Simulation summary

crystal	space group	case	theory	result
Sr2CaHg3	P-3m1	-	DFT (LDA)	N(E) within ~0.4 eV of EF 0.641 states/eV per atom
Nb₃HfS₈	P3̄m1, trigonal	2D sheet, 1 layer	PBE+D3(BJ)	cleaving energy 0.53 J/m2
NiCoSi₂	Pmc2₁, orthorhombic	-	DFT-r2SCAN	N(E) within ~0.2 eV of EF 0.306 states/eV per atom
Ni₂YSi₂	I4/mmm, tetragonal	(100) surface plane, 6.0 Å film	DFT (LDA)	work function φ 4.34 eV